Computed values

1. rhombohedral Cu7Al6 in R-3m, #166, point defect Ag_Cu (12-fold site), 1 of 28 replaced: DFT-PBEsol (remark: doubtful) electronic density of states near the Fermi level (within about 0.4 eV) 0.302 states/eV per atom